Calculated properties

Within an optimally tuned hybrid (PBE-based), Sr6HfO8 [Fm-3m] is found to have a tuned short-range exact-exchange admixture of 28.5 % and a spread of the Wannier function used for tuning of 1.30 Å².

orthorhombic zinc germanium dinitride [No. 33] was studied in an optimally tuned hybrid (PBE-based), where its tuned short-range exact-exchange admixture equals 22.3 % and its spread of the Wannier function used for tuning equals 1.44 Å².

hexagonal YGaO3 [No. 185] was studied in an optimally tuned hybrid (PBE-based), where its tuned short-range exact-exchange admixture equals 25.3 % and its spread of the Wannier function used for tuning equals 1.05 Å².

Within an optimally tuned hybrid (PBE-based), rubidium copper palladium selenide (RbCuPdSe5) [No. 11] is found to have a tuned short-range exact-exchange admixture of 26.1 % and a spread of the Wannier function used for tuning of 2.97 Å².

Within an optimally tuned hybrid (PBE-based), chalcopyrite silver gallium disulfide [No. 122] is found to have a tuned short-range exact-exchange admixture of 27.3 % and a spread of the Wannier function used for tuning of 2.11 Å².

YScO3 [Pnma] was studied in an optimally tuned hybrid (PBE-based), where its tuned short-range exact-exchange admixture equals 27.0 % and its spread of the Wannier function used for tuning equals 1.19 Å².

pyroxene-type BiGaO3 was studied in an optimally tuned hybrid (PBE-based), where its tuned short-range exact-exchange admixture equals 22.8 % and its spread of the Wannier function used for tuning equals 1.00 Å².

Within an optimally tuned hybrid (PBE-based), strontium metaphosphate (SrP2O6) [No. 14] is found to have a tuned short-range exact-exchange admixture of 38.5 % and a spread of the Wannier function used for tuning of 1.05 Å².

calcium magnesium antimonide (CaMg2Sb2) [No. 164] was studied in an optimally tuned hybrid (PBE-based), where its tuned short-range exact-exchange admixture equals 31.1 % and its spread of the Wannier function used for tuning equals 4.04 Å².

Within an optimally tuned hybrid (PBE-based), calcium hafnium oxide (Ca2HfO4) [No. 55] is found to have a tuned short-range exact-exchange admixture of 28.5 % and a spread of the Wannier function used for tuning of 1.15 Å².

double perovskite strontium yttrium niobate was studied in an optimally tuned hybrid (PBE-based), where its tuned short-range exact-exchange admixture equals 24.7 % and its spread of the Wannier function used for tuning equals 1.28 Å².

zirconium orthogermanate (ZrGeO4) [No. 88] was studied in an optimally tuned hybrid (PBE-based), where its tuned short-range exact-exchange admixture equals 26.4 % and its spread of the Wannier function used for tuning equals 1.02 Å².

tellurium pentoxide (Te2O5) [No. 4] was studied in an optimally tuned hybrid (PBE-based), where its tuned short-range exact-exchange admixture equals 24.6 % and its spread of the Wannier function used for tuning equals 0.92 Å².

Within an optimally tuned hybrid (PBE-based), Ca2Mg2CuAs3 [P63/mmc] is found to have a tuned short-range exact-exchange admixture of 27.6 % and a spread of the Wannier function used for tuning of 3.55 Å².

Within an optimally tuned hybrid (PBE-based), chalcopyrite magnesium germanium diarsenide is found to have a tuned short-range exact-exchange admixture of 26.5 % and a spread of the Wannier function used for tuning of 3.26 Å².

magnesium mercury telluride (Mg2HgTe3) [No. 9] was studied in an optimally tuned hybrid (PBE-based), where its tuned short-range exact-exchange admixture equals 35.3 % and its spread of the Wannier function used for tuning equals 7.61 Å².